Relaxed structures from a DFT study of interstitial N in Bi3SbTe6 (R-3m)

They can include metastable forms and reference structures, such as a clean host or a free molecule. Learned potentials proposed many of the starting structures, and made any amorphous part.

A periodic cell (Bi18NSb6Te36, charge -2, net moment 1 μB), relaxed in HSE06 with forces of up to 0.17 eV/Å left:
61
Lattice="-4.3691 -2.5225 -10.4233 8.7383 5.045 -10.4233 0 -15.1351 0" pbc="T T T"
Te 4.375 -5.041 -20.804
Te 4.372 2.524 -20.795
Sb 4.404 -7.574 -18.788
Bi 4.302 -0.012 -18.745
Te 4.348 -10.011 -17.104
Te 2.245 -6.313 -17.142
Te 4.385 -2.536 -17.063
Te 2.19 1.265 -17.03
Te 4.461 -12.557 -14.269
Te -0.018 -12.667 -14.178
Te 2.268 -8.633 -14.198
Te 6.764 -1.286 -14.197
Te 2.129 -1.249 -14.178
Te 6.482 -8.756 -14.099
Te -0.01 -5.069 -14.125
Te 4.375 -5.072 -14.094
Bi 2.243 -11.208 -12.566
Bi 4.518 -0.018 -12.564
Bi -2.167 -11.348 -12.451
Bi 2.195 -3.77 -12.45
Sb -0.086 -0.049 -12.54
Bi 6.56 3.788 -12.462
Bi 0 -7.577 -12.385
Sb 4.397 -7.562 -12.372
Bi -2.153 -3.782 -12.388
Bi 6.546 -3.777 -12.386
Te 2.181 -13.873 -11.001
Te 4.355 -10.095 -10.455
Te 6.542 1.252 -10.454
Te -2.136 -13.886 -10.393
Te 0.058 -10.168 -10.39
Te -2.18 -6.318 -10.419
Te 2.191 -6.303 -10.38
Te 6.545 -6.296 -10.418
Te 0.015 -2.473 -10.391
Te 4.33 -2.431 -10.39
N 2.19 1.261 -8.938
Bi -2.173 -8.876 -8.378
Bi 2.184 -8.8 -8.394
Sb 0.012 -5.011 -8.364
Bi 4.334 -5.012 -8.378
Bi -2.216 -1.279 -8.381
Bi 6.578 -1.276 -8.394
Bi 6.509 -8.88 -8.322
Bi 0.182 -12.767 -8.22
Bi 2.144 -1.028 -8.22
Sb 3.995 2.306 -8.233
Te -2.281 -11.383 -6.67
Te 0.024 -7.512 -6.718
Te 2.108 -3.853 -6.668
Te -2.126 -3.841 -6.68
Te 4.365 -7.548 -6.638
Te 2.218 -11.329 -6.51
Te 4.405 0.018 -6.508
Te -0.107 -0.063 -6.447
Te 2.121 1.224 -3.792
Te -0.027 -10.087 -3.7
Te 2.163 -6.287 -3.672
Te 0.029 -2.622 -3.675
Bi 0.017 -12.587 -1.965
Sb 0.018 -5.023 -1.949

A periodic cell (Bi18NSb6Te36, net moment 1 μB), relaxed in HSE06 with forces of up to 0.17 eV/Å left:
61
Lattice="-4.3691 -2.5225 -10.4233 8.7383 5.045 -10.4233 0 -15.1351 0" pbc="T T T"
Te 4.367 -5.045 -20.812
Sb 4.341 -7.602 -18.867
Bi 4.295 -0.011 -18.789
Te 1.971 1.101 -17.185
Te 4.309 -10.052 -17.143
Te 2.268 -6.389 -17.121
Te 4.454 -2.522 -17.018
Te -0.058 -12.652 -14.202
Te 4.38 -12.601 -14.243
Te 6.462 -8.792 -14.163
Te 2.204 -8.73 -14.18
Te -0.001 -5.065 -14.122
Te 4.362 -5.051 -14.14
Te 2.162 -1.223 -14.126
Te 6.61 -1.206 -14.114
Sb -0.074 -15.123 -12.553
Bi 2.191 -11.289 -12.591
Bi -2.228 -11.336 -12.455
Sb 4.377 -7.556 -12.455
Bi -2.178 -3.78 -12.453
Bi 6.554 -3.767 -12.452
Bi 6.526 -11.346 -12.445
Bi -0.026 -7.56 -12.385
Bi 2.207 -3.756 -12.384
Bi 4.389 0.06 -12.442
Te 2.036 -13.812 -10.585
Te -2.211 -13.885 -10.474
Te 4.322 -10.032 -10.514
Te 0 -10.107 -10.437
Te 8.7 -10.085 -10.417
Te -2.189 -6.28 -10.405
Te 2.18 -6.277 -10.402
Te 6.534 -6.326 -10.421
Te -0.018 -2.467 -10.438
Te 4.383 -2.475 -10.394
Te 6.514 1.272 -10.393
Sb 4.082 -12.733 -8.561
Bi 2.17 -0.994 -8.538
Bi -2.225 -16.389 -8.374
Bi 6.452 -8.886 -8.39
Bi -2.196 -8.807 -8.415
Bi 2.144 -8.801 -8.364
Sb 0.014 -4.976 -8.376
Bi 4.302 -5.036 -8.373
Bi -0.123 -12.602 -8.342
Bi 6.636 -1.299 -8.195
N 3.708 0.522 -7.78
Te -2.297 -11.362 -6.69
Te 2.129 -11.348 -6.721
Te -0.002 -7.457 -6.704
Te -2.151 -3.788 -6.691
Te 2.138 -3.695 -6.739
Te -0.056 -15.111 -6.647
Te 4.331 -7.563 -6.632
Te 4.69 -0.127 -6.168
Te -0.037 -10.067 -3.784
Te 2.192 1.264 -3.795
Te 2.102 -6.24 -3.685
Te -0.017 -2.588 -3.715
Bi -0.031 -12.574 -2.057
Sb -0.004 -5.002 -1.994

A periodic cell (Bi18NSb6Te36, charge +2, net moment 1 μB), relaxed in DD-RSH-CAM with forces of up to 0.18 eV/Å left:
61
Lattice="-4.3691 -2.5225 -10.4233 8.7383 5.045 -10.4233 0 -15.1351 0" pbc="T T T"
Sb 4.337 -7.547 -18.813
Bi 4.405 -0.019 -18.811
Te 2.174 -13.812 -17.218
Te 4.338 -10.019 -17.092
Te 2.205 -6.326 -17.077
Te 4.336 -2.521 -17.013
Te 4.331 -12.615 -14.279
Te 4.347 -5.003 -14.287
Te 2.217 -8.823 -14.195
Te 6.481 -8.774 -14.248
Te -0.021 -5.086 -14.237
Te 2.076 -1.206 -14.164
Te 6.577 -1.196 -14.206
Te -0.059 -12.705 -14.131
Bi 6.546 -11.327 -12.566
Sb 4.391 -7.5 -12.575
Bi -2.227 -11.397 -12.465
Bi 2.19 -11.366 -12.49
Bi 6.533 -3.755 -12.516
Bi 2.154 -3.727 -12.545
Bi 4.355 0.04 -12.487
Sb 0.008 -15.113 -12.375
Bi -0.002 -7.616 -12.45
Bi -2.185 -3.847 -12.447
Te 4.382 -9.891 -10.613
Te 8.7 -10.11 -10.465
Te 6.516 -6.236 -10.469
Te -2.251 -13.881 -10.41
Te -0.037 -10.127 -10.414
Te -2.198 -6.364 -10.423
Te 2.152 -6.364 -10.363
Te -0.045 -2.586 -10.424
Te 4.329 -2.533 -10.432
Te 8.631 -2.485 -10.367
Te 2.203 1.268 -10.391
Te 6.524 1.274 -10.409
Sb 4.578 -12.364 -8.721
Bi 2.187 -8.719 -8.495
Bi -0.054 -12.728 -8.353
Bi -2.24 -8.853 -8.361
Bi 6.565 -8.726 -8.432
Sb -0.052 -5.091 -8.383
Bi 4.343 -5.054 -8.362
Bi 2.046 -1.357 -8.387
Bi -2.25 -1.3 -8.379
Bi 6.528 -1.276 -8.34
N 3.772 1.831 -7.007
Te 0.003 -7.546 -6.694
Te 2.091 -3.849 -6.658
Te -2.249 -11.401 -6.646
Te 4.353 -7.581 -6.642
Te -2.157 -3.837 -6.642
Te -0.102 -0.088 -6.613
Te 2.331 -11.936 -6.501
Te 4.026 -0.094 -6.373
Te -0.016 -10.098 -3.839
Te 2.107 -6.299 -3.755
Te -0.012 -2.605 -3.808
Te 2.232 1.257 -3.63
Sb 0.025 -5.054 -2.108
Bi -0.035 -12.57 -2.033

A periodic cell (Bi18NSb6Te36, charge +1), relaxed in DD-RSH-CAM with forces of up to 0.22 eV/Å left:
61
Lattice="-4.3691 -2.5225 -10.4233 8.7383 5.045 -10.4233 0 -15.1351 0" pbc="T T T"
Sb 4.338 -7.545 -18.831
Bi 4.4 -0.024 -18.804
Te 2.153 -13.843 -17.197
Te 4.339 -10.012 -17.111
Te 2.209 -6.316 -17.078
Te 4.346 -2.515 -17.016
Te 4.337 -12.613 -14.275
Te 6.483 -8.771 -14.251
Te 4.36 -4.972 -14.305
Te 2.203 -8.822 -14.214
Te -0.016 -5.094 -14.211
Te 2.091 -1.209 -14.18
Te 6.58 -1.196 -14.204
Te -0.053 -12.695 -14.137
Sb 4.389 -7.509 -12.586
Bi 2.205 -11.367 -12.487
Bi 6.548 -11.315 -12.542
Bi 2.179 -3.726 -12.539
Bi 6.537 -3.75 -12.514
Bi 4.348 0.052 -12.485
Sb 0.025 -15.102 -12.387
Bi -2.225 -11.39 -12.441
Bi 0.007 -7.615 -12.447
Bi -2.166 -3.818 -12.435
Te 4.4 -9.865 -10.649
Te 2.144 -13.895 -10.459
Te 8.699 -10.109 -10.461
Te 6.521 -6.248 -10.464
Te -2.24 -13.882 -10.415
Te -0.03 -10.127 -10.402
Te -2.199 -6.354 -10.425
Te 2.159 -6.37 -10.36
Te -0.013 -2.568 -10.4
Te 4.337 -2.524 -10.416
Te 8.633 -2.481 -10.372
Te 6.497 1.291 -10.384
Sb 4.522 -12.363 -8.681
Bi 2.199 -8.755 -8.5
Bi -2.238 -8.849 -8.373
Bi 6.561 -8.741 -8.431
Sb -0.043 -5.085 -8.398
Bi 4.359 -5.054 -8.367
Bi -2.22 -1.302 -8.384
Bi -0.047 -12.709 -8.315
Bi 2.104 -1.35 -8.3
Bi 6.498 -1.247 -8.316
N 3.519 1.685 -7.224
Te 0.017 -7.558 -6.71
Te 2.094 -3.872 -6.653
Te -2.145 -3.838 -6.651
Te -2.256 -11.393 -6.644
Te 4.352 -7.583 -6.647
Te -0.095 -0.083 -6.578
Te 2.331 -11.922 -6.484
Te 4.089 -0.077 -6.311
Te -0.012 -10.099 -3.823
Te 0.002 -2.593 -3.792
Te 2.102 -6.296 -3.743
Te 2.206 1.24 -3.68
Sb 0.022 -5.042 -2.107
Bi -0.011 -12.582 -2.035

A periodic cell (Bi18NSb6Te36, charge -1), relaxed in DD-RSH-CAM with forces of up to 0.17 eV/Å left:
61
Lattice="-4.3691 -2.5225 -10.4233 8.7383 5.045 -10.4233 0 -15.1351 0" pbc="T T T"
Te 4.369 -5.044 -20.824
Sb 4.334 -7.592 -18.801
Bi 4.437 -0.004 -18.744
Te 2.154 -13.883 -17.125
Te 4.417 -10.043 -17.122
Te 2.213 -6.369 -17.099
Te 4.343 -2.542 -17.017
Te 6.662 -8.866 -14.271
Te 0.014 -5.026 -14.297
Te 4.385 -12.579 -14.19
Te 2.271 -8.812 -14.236
Te 4.436 -5.096 -14.24
Te 6.589 -1.199 -14.165
Te 2.146 -1.05 -14.249
Te 0.001 -12.685 -14.114
Bi -0.058 -7.599 -12.59
Sb 4.564 -7.621 -12.572
Bi 2.229 -3.625 -12.604
Bi 2.222 -11.318 -12.471
Bi -2.12 -3.798 -12.468
Bi 6.588 -3.774 -12.492
Bi -2.159 -11.355 -12.435
Sb 0.026 -0.003 -12.386
Bi 4.405 0.033 -12.433
Bi 6.559 3.786 -12.417
Te 2.28 -6.284 -10.998
Te 6.535 -6.311 -10.454
Te -2.157 -13.878 -10.426
Te 2.193 -13.858 -10.389
Te 0.022 -10.025 -10.405
Te 4.359 -10.01 -10.416
Te -2.122 -6.338 -10.445
Te 0.084 -2.565 -10.434
Te 4.362 -2.55 -10.442
Te -4.336 -2.536 -10.394
Te 6.58 1.269 -10.426
N 2.088 -6.305 -8.956
Bi 0.012 -12.606 -8.371
Sb 4.361 -12.574 -8.393
Bi -2.237 -8.855 -8.382
Bi 6.559 -8.831 -8.405
Bi 6.538 -1.282 -8.374
Bi 2.188 -1.25 -8.401
Sb 0.306 -5.27 -8.259
Bi 4.145 -5.196 -8.27
Bi -2.138 -1.334 -8.337
Bi 2.148 -8.635 -8.227
Te -2.261 -11.406 -6.667
Te 2.249 -11.38 -6.656
Te 4.385 0.117 -6.704
Te -2.164 -3.804 -6.582
Te 0.038 0.003 -6.625
Te -0.085 -7.58 -6.478
Te 4.431 -7.595 -6.471
Te 2.176 -3.759 -6.504
Te 0.035 -10.117 -3.787
Te 2.033 -6.328 -3.829
Te -0.007 -2.584 -3.697
Te 2.286 1.29 -3.699
Bi 0.041 -12.604 -2.009
Sb 0.039 -5.024 -1.988

A periodic cell (Bi18NSb6Te36, charge -3), relaxed in DD-RSH-CAM with forces of up to 0.16 eV/Å left:
61
Lattice="-4.3691 -2.5225 -10.4233 8.7383 5.045 -10.4233 0 -15.1351 0" pbc="T T T"
Sb 4.421 -7.58 -18.81
Bi 4.289 -0.026 -18.798
Te 4.315 -10.014 -17.121
Te 2.259 -6.33 -17.143
Te 4.422 -2.551 -17.086
Te 2.206 1.274 -17.037
Te 0.03 -12.671 -14.269
Te 2.15 -1.205 -14.269
Te 4.442 2.566 -14.341
Te 6.472 -8.761 -14.151
Te 2.265 -8.71 -14.222
Te -0.012 -5.069 -14.196
Te 4.358 -5.068 -14.17
Te 6.696 -1.25 -14.221
Bi 2.244 -11.345 -12.577
Bi 4.405 0.05 -12.576
Bi -2.152 -11.361 -12.51
Bi 2.192 -3.75 -12.509
Sb 0.043 0.025 -12.532
Bi 6.557 3.785 -12.5
Bi 0.007 -7.615 -12.434
Sb 4.388 -7.584 -12.397
Bi -2.121 -3.751 -12.427
Bi 6.515 -3.754 -12.434
Te 2.204 1.274 -10.779
Te -4.291 -10.135 -10.466
Te 0.072 -10.149 -10.457
Te 4.361 -10.079 -10.499
Te 2.184 -6.216 -10.465
Te 4.353 -2.43 -10.458
Te 6.559 1.249 -10.496
Te -2.114 -13.899 -10.434
Te -2.181 -6.319 -10.446
Te 6.543 -6.297 -10.446
Te 0.013 -2.448 -10.431
Te 8.699 5.023 -10.449
Bi 2.186 -8.73 -8.459
Bi 6.64 -1.309 -8.458
Bi -2.267 -16.442 -8.411
Bi -2.152 -8.891 -8.406
Bi 6.49 -8.885 -8.374
Sb 0.015 -4.994 -8.387
Bi 4.331 -4.985 -8.406
Bi 0.279 -12.86 -8.075
Bi 2.11 -0.899 -8.074
Sb 3.835 2.213 -8.062
N 2.13 1.228 -7.51
Te 0.017 -7.493 -6.72
Te 4.369 -7.509 -6.662
Te -2.146 -3.865 -6.699
Te -2.298 -11.372 -6.647
Te 2.108 -3.873 -6.646
Te 2.179 -11.01 -6.534
Te 4.663 -0.176 -6.533
Te -0.357 -0.205 -6.39
Te -0.027 -10.088 -3.772
Te 2.195 1.268 -3.796
Te 2.159 -6.304 -3.748
Te 0.019 -2.627 -3.728
Bi 0.059 -12.573 -2.004
Sb -0.005 -5.02 -1.974

A periodic cell (Bi18NSb6Te36, charge +3), relaxed in DD-RSH-CAM:
61
Lattice="-4.3691 -2.5225 -10.4233 8.7383 5.045 -10.4233 0 -15.1351 0" pbc="T T T"
Te 4.343 -5.045 -20.796
Sb 4.361 -7.612 -18.775
Bi 4.38 -0.044 -18.777
Te 4.384 -10.054 -17.083
Te 2.255 -6.332 -17.091
Te 2.123 1.227 -17.112
Te 4.338 -2.552 -17.018
Te 4.392 2.537 -14.254
Te 0.053 -12.671 -14.185
Te 2.259 -8.805 -14.214
Te 6.454 -8.791 -14.189
Te -0.008 -5.059 -14.245
Te 4.353 -5.112 -14.199
Te 2.161 -1.187 -14.183
Te 6.611 -1.21 -14.216
Bi -2.133 -11.378 -12.54
Bi 2.237 -11.297 -12.483
Bi 0.02 -7.57 -12.509
Sb 4.365 -7.556 -12.472
Bi -2.182 -3.953 -12.453
Bi 6.561 -3.765 -12.511
Bi 2.187 -3.729 -12.538
Bi 4.443 0.019 -12.483
Bi 6.53 3.769 -12.519
Sb 0.168 0.096 -12.39
Te -2.179 -6.315 -10.458
Te 6.548 -6.295 -10.457
Te 2.131 1.231 -10.482
Te -2.208 -13.865 -10.428
Te -0.027 -10.081 -10.432
Te 4.387 -10.072 -10.434
Te 2.171 -6.33 -10.373
Te -4.326 -2.497 -10.354
Te -0.004 -2.546 -10.425
Te 4.364 -2.549 -10.432
Te 6.578 1.268 -10.432
Bi -0.077 -12.619 -8.457
Bi 2.173 -8.692 -8.485
Bi -2.255 -1.301 -8.503
Bi 2.142 -1.325 -8.458
Bi 6.671 -1.343 -8.49
Sb 4.433 -12.572 -8.431
Bi 6.522 -8.797 -8.354
Sb -0.042 -5.033 -8.35
Bi -2.188 -8.86 -8.3
Bi 4.339 -5.034 -8.3
Te -2.251 -11.397 -6.654
Te 0.013 -7.495 -6.664
Te -2.147 -3.788 -6.66
Te 2.112 -3.817 -6.654
Te 2.248 -11.67 -6.625
Te 4.329 -7.582 -6.593
Te 4.115 0.223 -6.617
Te 0.28 0.16 -6.496
N 2.234 1.289 -5.892
Te -0.016 -10.089 -3.82
Te 2.119 -6.286 -3.775
Te -0.016 -2.63 -3.766
Te 2.246 1.298 -3.734
Bi -0.146 -12.524 -2.028
Sb 0.007 -5.054 -2.048

A periodic cell (Bi18NSb6Te36, charge -2, net moment 1 μB), relaxed in DD-RSH-CAM with forces of up to 0.17 eV/Å left:
61
Lattice="-4.3691 -2.5225 -10.4233 8.7383 5.045 -10.4233 0 -15.1351 0" pbc="T T T"
Te 4.376 -5.042 -20.804
Te 4.37 2.523 -20.794
Sb 4.405 -7.574 -18.786
Bi 4.301 -0.019 -18.737
Te 4.347 -10.012 -17.077
Te 2.247 -6.314 -17.113
Te 4.386 -2.537 -17.026
Te 2.178 1.257 -17.005
Te 4.467 -12.554 -14.317
Te -0.02 -12.662 -14.223
Te 2.269 -8.641 -14.228
Te -0.011 -5.075 -14.157
Te 2.132 -1.253 -14.222
Te 6.757 -1.281 -14.227
Te 6.482 -8.755 -14.122
Te 4.376 -5.076 -14.123
Bi 2.244 -11.227 -12.58
Sb -0.072 -0.042 -12.554
Bi 4.503 -0.007 -12.578
Bi -2.165 -11.352 -12.463
Bi 2.193 -3.766 -12.462
Bi 6.562 3.789 -12.47
Bi 0.004 -7.583 -12.398
Sb 4.393 -7.561 -12.376
Bi -2.151 -3.78 -12.399
Bi 6.543 -3.771 -12.399
Te 2.179 -13.873 -10.989
Te 4.353 -10.1 -10.451
Te -2.131 -13.885 -10.396
Te 0.058 -10.173 -10.387
Te -2.179 -6.318 -10.416
Te 2.19 -6.302 -10.381
Te 6.546 -6.296 -10.416
Te 0.018 -2.47 -10.394
Te 4.326 -2.429 -10.387
Te 6.537 1.253 -10.449
N 2.195 1.264 -8.924
Bi -2.169 -8.876 -8.366
Bi 2.186 -8.809 -8.38
Sb 0.012 -5.011 -8.362
Bi 4.336 -5.008 -8.366
Bi -2.216 -1.279 -8.366
Bi 6.571 -1.269 -8.379
Bi 6.503 -8.878 -8.314
Bi 0.184 -12.773 -8.21
Bi 2.139 -1.023 -8.209
Sb 4.005 2.311 -8.231
Te 0.025 -7.511 -6.689
Te -2.127 -3.842 -6.653
Te -2.271 -11.389 -6.642
Te 4.364 -7.546 -6.601
Te 2.107 -3.842 -6.64
Te 2.227 -11.332 -6.478
Te 4.407 0.027 -6.476
Te -0.107 -0.063 -6.407
Te 2.123 1.225 -3.821
Te -0.032 -10.085 -3.732
Te 2.161 -6.285 -3.7
Te 0.029 -2.622 -3.699
Bi 0.019 -12.586 -1.976
Sb 0.017 -5.028 -1.953

A periodic cell (Bi18NSb6Te36, net moment 1 μB), relaxed in DD-RSH-CAM with forces of up to 0.19 eV/Å left:
61
Lattice="-4.3691 -2.5225 -10.4233 8.7383 5.045 -10.4233 0 -15.1351 0" pbc="T T T"
Te 4.361 -5.042 -20.808
Sb 4.343 -7.602 -18.861
Bi 4.296 -0.015 -18.779
Te 1.974 1.105 -17.157
Te 4.309 -10.054 -17.113
Te 2.264 -6.385 -17.1
Te 4.458 -2.523 -16.984
Te 4.38 -12.603 -14.278
Te -0.058 -12.65 -14.23
Te 6.463 -8.793 -14.192
Te 2.201 -8.733 -14.208
Te -0.004 -5.071 -14.155
Te 4.361 -5.049 -14.168
Te 2.167 -1.222 -14.153
Te 6.606 -1.207 -14.14
Sb -0.076 -15.124 -12.559
Bi 2.192 -11.292 -12.6
Bi -2.23 -11.337 -12.466
Bi 6.524 -11.347 -12.456
Sb 4.376 -7.556 -12.46
Bi -2.179 -3.78 -12.463
Bi 6.557 -3.769 -12.462
Bi -0.025 -7.561 -12.392
Bi 2.205 -3.756 -12.393
Bi 4.388 0.063 -12.448
Te 2.033 -13.814 -10.588
Te -2.211 -13.885 -10.474
Te 4.322 -10.032 -10.516
Te 0 -10.109 -10.435
Te 8.7 -10.083 -10.416
Te -2.189 -6.28 -10.404
Te 2.179 -6.278 -10.399
Te 6.533 -6.325 -10.42
Te -0.018 -2.465 -10.438
Te 4.385 -2.477 -10.397
Te 6.517 1.273 -10.394
Sb 4.088 -12.733 -8.556
Bi 2.175 -0.997 -8.524
Bi -2.222 -16.387 -8.363
Bi 6.451 -8.884 -8.379
Bi -2.196 -8.806 -8.404
Bi 2.148 -8.802 -8.352
Sb 0.014 -4.976 -8.371
Bi 4.303 -5.037 -8.363
Bi -0.12 -12.605 -8.332
Bi 6.629 -1.287 -8.186
N 3.703 0.523 -7.785
Te -2.294 -11.361 -6.66
Te 2.136 -11.352 -6.692
Te -0.001 -7.458 -6.676
Te -2.152 -3.789 -6.663
Te 2.138 -3.693 -6.71
Te -0.051 -15.114 -6.612
Te 4.332 -7.563 -6.595
Te 4.676 -0.119 -6.148
Te -0.038 -10.067 -3.821
Te 2.191 1.261 -3.828
Te 2.104 -6.237 -3.713
Te -0.018 -2.587 -3.745
Bi -0.029 -12.575 -2.07
Sb -0.006 -5.002 -1.998
